Calculated properties

Compound & Symmetry & Case & Method & Remark & Result \\
\hline
NiAuTe4 & P2/m & Al substituting for Au, 1 in 4 & MACE-MPA-0 (machine-learned potential) & - & substitution energy -0.40 eV \\
Ni5PdSe8 & F-43m & - & PBEsol+DMFT & - & max. long-lived d moment (PM state) 0.124 μB; largest equal-time local magnetic moment of any d shell 1.090 μB; quasiparticle mass renormalisation 1.255 \\
Ga4TeSeS2 & - & isolated sheet & GLLB-SC & - & electron effective mass m* 0.24 m_e \\
LaRhPtAl2 & P4/nmm & - & OFR2 & doubtful: it includes the strain energy of another functional's geometry & enthalpy of formation -1.06 eV atom⁻¹ \\
AgPt2Sc & I4/mmm & Hf_Sc center, 1 out of 8 & r²SCAN & - & a-axis length 4.120 Å; cell length c 7.771 Å; average of the 12 shortest interatomic distances from the doping site 2.857 Å; ΔV/V (per-atom volumes) 0.113 % \\
Fe5C2 (0 0 1) surface & C2/c & 9.7 Å thick film & HSE06 & doubtful: it includes the strain energy of another functional's geometry & specific surface energy 1.82 J/m2 \\
Pd2LiAu4 & Immm & - & HSE06 & - & volume 16.2 Å³ per atom \\
HfNiP2 & P4/nmm & - & r²SCAN & doubtful: the average over energy may be far from the value at the Fermi level itself, and can even change the other way & density of states N(E) averaged over approximately EF ± 0.4 eV 0.477 states/eV per atom \\
PtIrZr2Si2 & Pmn21 & neutral Pt_Si center (next to 3 Ir, 1 Pt and 5 Zr), 24-atom supercell, elemental reference states & rMS-RPBEl & doubtful: it includes the strain energy of another functional's geometry & defect formation enthalpy ΔHf 1.51 eV \\
δ-Pd2Al3 & P-3m1 & Pb substituting for Al (11-fold site), 1 in 27 & PBEsol & - & density of states N(E) averaged over approximately EF ± 0.4 eV 0.242 states/eV per atom \\
Al4V5 & I4/mmm & - & PET-OMat-S (machine-learned potential) & - & C44 99.46 GPa; νH 0.310; polycrystalline longitudinal sound velocity 6.747 km s⁻¹; transverse sound velocity vt of the polycrystalline aggregate 3.542 km s⁻¹; Debye temperature from elastic wave velocities 485.5 K \\
MnCuTlSe2 & I-4m2 & In_Mn center, 1 out of 5 & r²SCAN+rVV10 & not the ground state & total spin magnetic moment of the cell 19.04 μB; highest spin moment of any atom 4.257 μB \\
NiSrF4 (0 1 0) surface & Cmc21 & 14.3 Å thick film & PBEsol & not the ground state & highest spin moment of any atom 1.673 μB \\
D019 AlTi3 & - & Y_Ti center, 1 out of 18 & PET-OMAD-S+D3(BJ) (machine-learned potential) & - & substitution energy 1.12 eV \\
CdPb3SSe3 (0 1 0) surface & Cm & 6.3 Å thick film & HSE06 & - & specific surface energy 0.38 J/m2 \\
Ge3Si8C & P3m1 & Sn_Si center (site 5 of 8), 1 out of 32 & PBEsol & - & substitution energy 0.80 eV \\